Computed values

| Formula | Space group | Functional | Result |
|---|---|---|---|
| Na2Be5Zn3P6 | Cm | MACE-MPA-0 (machine-learned potential) | atomic volume 16 Å³/atom |
| Be8SeO7 | P3m1 | DFT (PBEsol) | harmonic mean of the directional hole effective masses 0.762 m_e; shear modulus (VRH average) 114.1 GPa; Hill Young's modulus EH 282.4 GPa; Γ-point frequency of the computational cell's topmost phonon branch 902.0 cm^-1; median energy of optical transitions 10.60 eV; mixing energy relative to BeO and BeSe in the P63mc structure 235.0 meV/atom |